Computed values

formula & space group & case & functional & remark & result & experiment \\
\hline
NiAs-type chromium antimonide & - & Pnma starting geometry & DFT (PBE) & - & density of states within about 0.4 eV of the Fermi level 0.574 states/eV per atom; spin polarisation near the Fermi level 33.85 %; largest spin moment on one atom 2.848 μB; energy relative to the P63/mmc structure -0.28 meV/atom & ordered moment 2.7 μB (hexagonal, for Cr, neutron diffraction) \\
orthorhombic Ru$_3$TiO$_8$ & Immm, orthorhombic & ε$_{biax}$ = -0.8% in the (001) plane & PBE+D2 & - & density of states within about 0.4 eV of the Fermi level 0.641 states/eV per atom & - \\
Au3CuSn4 & Pmma & +3% uniaxial strain along [001] & DFT (PBE) & - & density of states within about 0.4 eV of the Fermi level 0.367 states/eV per atom & - \\
monoclinic ReMoTa$_2$S$_8$ & Cm, monoclinic & ε$_{biax}$ = +1.2% in the (100) plane & PBE+D3(BJ) & doubtful & density of states within about 0.4 eV of the Fermi level 0.242 states/eV per atom & - \\
monoclinic TaTiC$_2$ & P2/m, monoclinic & -0.75% uniaxial strain parallel to [001] & DFT (PBE) & - & density of states within about 0.4 eV of the Fermi level 0.292 states/eV per atom & - \\
monoclinic WZrO$_4$ & Pc, monoclinic & - & SCAN & - & density of states within about 0.4 eV of the Fermi level 0.349 states/eV per atom & - \\
monoclinic Hf$_5$N$_5$O$_2$ & C2/m, monoclinic & -1.5% uniaxial strain parallel to [010] & SCAN & - & density of states within about 0.4 eV of the Fermi level 0.092 states/eV per atom & - \\
Mg4Sn3SiAs8 & P3m1 & - & DFT (PBE) & - & density of states within about 0.4 eV of the Fermi level 0.166 states/eV per atom; shear modulus (Hill average) 17.22 GPa; Young's modulus (Hill average) 45.73 GPa; elastic constant C11 73.46 GPa; elastic constant C12 40.73 GPa; elastic constant C13 23.72 GPa & - \\
monoclinic Ti$_3$NbO$_8$ & P2/m, monoclinic & +2% (010) biaxial strain, out-of-plane dimension fixed & vdW-DF-cx & doubtful & density of states within about 0.4 eV of the Fermi level 0.317 states/eV per atom & - \\
hexagonal ReMo$_2$WS$_8$ & P$\bar{6}$m2, hexagonal & +2% uniaxial strain parallel to [11$\bar{2}$0] & PBE+D3(BJ) & - & density of states within about 0.4 eV of the Fermi level 0.263 states/eV per atom; energy relative to the unstrained cell 3.456 meV/atom; uniaxial stress, positive in tension 3.149 GPa & - \\
Ru7B3 & P63mc & - & DFT (r2SCAN) & - & density of states within about 0.4 eV of the Fermi level 0.821 states/eV per atom & - \\
monoclinic Mo$_3$NbS$_4$Se$_4$ & Pm, monoclinic & - & vdW-DF-cx & - & density of states within about 0.4 eV of the Fermi level 0.243 states/eV per atom & - \\
monoclinic Co$_4$RuSi$_{10}$ & C2/m, monoclinic & - & DFT (PBEsol) & - & density of states within about 0.4 eV of the Fermi level 0.345 states/eV per atom & - \\
WNbIr2O8 & Pmmm & - & DFT (PBE) & - & density of states within about 0.4 eV of the Fermi level 0.322 states/eV per atom & - \\
trigonal Pt$_5$SSe$_5$Te$_4$ & P3m1, trigonal & - & DFT (LDA) & doubtful: the average over energy may be far from the value at the Fermi level itself, and can even change the other way & density of states within about 0.4 eV of the Fermi level 0.331 states/eV per atom & - \\
tetragonal WHfC$_2$ & P4/mmm, tetragonal & - & DFT (PBE) & - & density of states within about 0.4 eV of the Fermi level 0.361 states/eV per atom & - \\